Calculated properties

[DFT-PBE] chromium sesquioxide (Cr2O3) in R-3c: E_f = -1.98 eV atom⁻¹ [measured: formation enthalpy -1139.7 kJ/mol, or -2.3624 eV/atom (298 K)]
[LAK] CaFeSi2O6 in C2/c: B_0 = 122 GPa [measured: bulk modulus 118 GPa (hedenbergite, adiabatic)]
[r2SCAN+D3] Bi4GeTe7 in P-3m1: V/N = 33.5 Å³ per atom
[r2SCAN+D3] EuIr2Si2 in I4/mmm: E_f = -1.08 eV atom⁻¹